Computed values

[r2SCAN] cubic boron arsenide: ρ = 5.20 g/cm^3, cohesive energy per atom = 4.63 eV per atom [experiment: density 5.22 g/cm³ (zincblende, 300 K)]
[r2SCAN+rVV10] Cs4O4RbV (I4_1/a, No. 88): ρ = 2.53 g/cm^3, signed distance to the hull of all other phases (positive above) = 104 meV per atom, cohesive energy per atom = 3.85 eV per atom, DOS at E_F = 0.09 per eV per atom
[r2SCAN+U] CsMnCrI6 (C2): maximum local magnetic moment = 4.54 μB, magnetic polarization J = 0.25 T, energy advantage of parallel spin alignment over the best alternative arrangement = 31 meV per magnetic atom
[the Bethe-Salpeter equation (on r2SCAN's bands)] BrFSn (P4/nmm, No. 129): BSE binding energy of the lowest singlet exciton = 0.151 eV, splitting between the lowest singlet and the first non-dark singlet = 151 meV, exciton singlet–triplet splitting = 23.3 meV
[HSE06] AuCs3Pb4 (Pmmn, No. 59): calculated band gap E_g = 0.87 eV
[r2SCAN] MgTi2O3 (R-3m): volumetric elastic modulus = 223 GPa, G = 175 GPa, Young's modulus of elasticity = 416 GPa
[HSE06] alpha-Bi2O5Se: calculated direct band gap = 4.23 eV, calculated band gap with SOC = 3.72 eV
[r2SCAN] FKO4SZn (P6_3, No. 173): V/N = 15.2 Å^3/atom
[r2SCAN] F2O3ScTa (Pba2, No. 32): E_f = -3.61 eV per atom
[r2SCAN+rVV10, for the best-conducting or the mean polarisation] B2LuRh3 (P6/mmm, No. 191), wavelength: 633, thickness: 10: first plasmon energy E_p (best-conducting or mean polarisation) = 13.05 eV
[r2SCAN] KCuS (Cmcm): ρ = 2.98 g/cm^3, signed distance to the hull of all other phases (positive above) = 34 meV per atom, cohesive energy per atom = 3.40 eV per atom
[r2SCAN] CaP2RuTc (I-4m2, No. 119): ρ = 6.08 g/cm^3, cohesive energy per atom = 5.23 eV per atom, DOS at E_F = 0.544 per eV per atom
[r2SCAN] CaLi2Pb (Fm-3m, No. 225): ρ = 5.06 g/cm^3, signed distance to the hull of all other phases (positive above) = -35 meV per atom, DOS at E_F = 0.02 per eV per atom
[the Bethe-Salpeter equation (on r2SCAN's bands)] Cl2F4N2O4 (P1, No. 1): singlet-triplet splitting of the lowest excitons = 1018.4 meV, BSE binding energy of the lowest singlet exciton = 3.322 eV
[r2SCAN] BeF5Sc (I-4, No. 82): V/N = 12.1 Å^3/atom
[r2SCAN] RbZnAsO4 (P21): V/N = 16.4 Å^3/atom
[r2SCAN+rVV10] HInSSi (P-3m1, No. 164): energy separation to the next band at the valence band maximum = 0.00 eV, minimum energy separation to the next conduction band for states near the CBM = 1.33 eV, smallest separation ΔE_min to the next band for near-edge hole states = 0.00 eV, energy separation between the CBM and the opposite-spin conduction band edge = 0.00 eV, energy separation between the VBM and the opposite-spin valence band edge = 0.00 eV, mean in-plane effective mass of holes m_h* = 0.34 m_0
[r2SCAN] LaNiOP (P4/nmm, No. 129): ħω_p (r²SCAN) = 4.00 eV, ρ(300 K) for 8 nm × 8 nm wire from r2SCAN = 51.4 μΩ cm, r2SCAN electron-phonon resistivity at 77 K in the Ziman approximation = 12.09 μΩ cm, relative temperature coefficient of the electron-phonon resistivity, d(ln ρ)/dT, at 300 K = 0.35 % per K, r2SCAN Drude scattering time τ at 300 K = 5.2 fs, resistivity anisotropy ρ_max/ρ_min (r2SCAN) = 165.91
[r2SCAN] As2PtY2 (P6_3mc, No. 186): ρ = 7.82 g/cm^3, signed distance to the hull of all other phases (positive above) = 32 meV per atom, cohesive energy per atom = 5.45 eV per atom, DOS at E_F = 0.14 per eV per atom
[r2SCAN] Be4OsSi (F-43m, No. 216): ρ = 7.82 g/cm^3, signed distance to the hull of all other phases (positive above) = -56 meV per atom, cohesive energy per atom = 5.02 eV per atom, DOS at E_F = 0.00 per eV per atom
[r2SCAN] ZrBeSiAs (P4/nmm): E_f = -0.51 eV per atom
[r2SCAN] F2KTl (Fm-3m, No. 225): net magnetic moment μ = 0.00 Bohr magnetons per atom
[r2SCAN+rVV10] Na4CuAuAs2 (Pmma): effective hole mass m_h* along the direction of largest mass = 33.24 m_0, energy separation to the next band at the valence band maximum = 0.69 eV, minimum energy separation to the next conduction band for states near the CBM = 0.21 eV, smallest separation ΔE_min to the next band for near-edge hole states = 0.61 eV, larger of the average electron and hole effective masses = 0.18 m_0, electron–hole directional contrast = 1.3
[r2SCAN] La2LuAl (P4/mmm): ρ = 6.85 g/cm^3, cohesive energy per atom = 4.12 eV per atom, DOS at E_F = 0.914 per eV per atom